| formula | space group | theory | colour CIELAB (L*) | colour CIELAB (a*) | colour CIELAB (b*) | colour CIELAB (C*) |
|---|---|---|---|---|---|---|
| LaMg2Pd4Zn | R-3m, #166 | r2SCAN | 82 | 4 | 10 | 11 |
| Sc4ZnS2 | Cmcm | r2SCAN | 73 | 1 | 9 | 9 |
| BaNiGa | C2/m, #12 | r²SCAN+rVV10 | 75 | 2 | 5 | 6 |
| La4AuO7 | C2/m | r2SCAN | 43 | -3 | -5 | 5 |
| TlCu6O8I | Fm-3m, #225 | r2SCAN | 64 | -4 | 8 | 8 |
| LaSc3Co | Pm-3m, #221 | r2SCAN | 78 | 0.00 | -5 | 5 |
| La2Pd4Al3Sn | P-4m2, #115 | r2SCAN | 82 | -1 | 14 | 14 |
| Ca5YGa6 | Immm, #71 | r2SCAN | 82 | 1 | 1 | 2 |
| Sr2PdAu4Sn3 | P-4m2 | r2SCAN | 80 | -1 | 1 | 2 |
| Cu2GeSe3 | P31m, #157 | r2SCAN | 62 | -3 | 1 | 3 |
| Hf2TiNiIr2Al3 | Amm2, #38 | r2SCAN | 78 | 2 | 2 | 3 |
| ordered LaGa0.5Al3.5 | P-4m2, #115 | r2SCAN | 82 | 3 | -4 | 5 |
| Ca2BiSb | R3m, #160 | r²SCAN+rVV10 | 70 | -1 | 1 | 1 |
| Sc6RhCu5 | Cmmm, #65 | r2SCAN | 69 | 8 | 12 | 15 |
| Ti2FeGa2 | I41/amd, #141 | r2SCAN | 80 | 2 | 3 | 4 |
| TaRu3Ga2 | P4/mmm, #123 | r2SCAN | 76 | 0.00 | -2 | 2 |
| Li5Pd6Ge | Cmmm | r2SCAN | 83 | 0.00 | 4 | 4 |
| PaRuP | P-6m2, #187 | r2SCAN | 78 | 4 | -2 | 4 |
| KAu5 | P6/mmm, #191 | r2SCAN | 78 | -5 | 4 | 7 |
| CrP | P63/mmc, #194 | r2SCAN | 71 | -1 | 3 | 3 |
| Sc4IrPt3 | Pmmm, #47 | r2SCAN | 78 | -1 | 37 | 37 |
| MgGa12Al7 | R-3, #148 | r2SCAN | 95 | 0.00 | 0.00 | 0.00 |
| La3RuBr3 | I4132 | r²SCAN+rVV10 | 64 | -6 | 5 | 8 |
| Ag3Au2Zn9 | C2/m, #12 | r2SCAN | 87 | 2 | 0.00 | 2 |
| Sc5RhAg4 | P4/mmm, #123 | r2SCAN | 66 | 10 | 2 | 11 |
| CuAu6Al2 | Fmmm, #69 | r2SCAN | 87 | 2 | 11 | 11 |
| Ba3Pd2As2 | Immm, #71 | r²SCAN+rVV10 | 69 | 0.00 | 4 | 4 |
| Sc3Zn2In3 | P-62m, #189 | r2SCAN | 78 | -2 | 9 | 9 |
| Na2CoTe2F | P-3m1, #164 | r2SCAN | 66 | 2 | 11 | 11 |
| FeNi2AuN | P4/mmm, #123 | r2SCAN | 74 | 2 | 2 | 3 |
| TlCd3O4 | Pmn21 | r2SCAN | 38 | 13 | -17 | 21 |
| Ti4InGeC2 | P-6m2, #187 | r2SCAN | 76 | -2 | 6 | 7 |